Computed values

r2SCAN+rVV10 gives rock-salt AgBr (Fm-3m) a net magnetization of 0.00 μ_B/atom.

r2SCAN+U predicts that trigonal Cu5FeSc2Ga3AlO13 (P3m1) has a net magnetization of 0.00 μ_B/atom.

DFT-r2SCAN gives tetragonal Sr3Y2Si3 (P4/mbm) (remark: the magnetic order is undecided) a net magnetization of 0.05 μ_B/atom.

DFT-r2SCAN gives orthorhombic Ti2SiN4 (Imma) a net magnetization of 0.00 μ_B/atom.

r2SCAN+U+rVV10 gives triclinic Ni2Mo2Cl11 (P-1) a net magnetization of 0.13 μ_B/atom.

r2SCAN+rVV10 predicts that Sc2SnTe5 (C2/m) (remark: the magnetic order is undecided) has a net magnetization of 0.01 μ_B/atom.

DFT-r2SCAN predicts that hexagonal La3Ru7 (P6_3/mcm) has a net magnetization of 0.00 μ_B/atom.

DFT-r2SCAN gives YGeO3 (P41212) a net magnetization of 0.00 μ_B/atom.

r2SCAN+U gives orthorhombic cobalt(II) pyrovanadate (Fdd2) (remark: the magnetic order is undecided) a net magnetization of 0.00 μ_B/atom.

r2SCAN+rVV10 predicts that orthorhombic PbTiO4 (P2_12_12) has a net magnetization of 0.00 μ_B/atom.

DFT-r2SCAN gives Ca5Cu4S7 (P-3m1) a net magnetization of 0.00 μ_B/atom.

DFT-r2SCAN predicts that tetragonal VMn4B3 (I4/mcm) has a net magnetization of 0.82 μ_B/atom.

r2SCAN+U gives NiAs-type MnO (P63/mmc) a net magnetization of 0.00 μ_B/atom.

DFT-r2SCAN predicts that spinel ZnIn2O4 (Fd-3m) has a net magnetization of 0.00 μ_B/atom.

DFT-r2SCAN predicts that orthorhombic Sr2InGaO5 (Pnma) has a net magnetization of 0.00 μ_B/atom.

r2SCAN+rVV10 gives triclinic BiNbSb2Te6 (P1) a net magnetization of 0.01 μ_B/atom.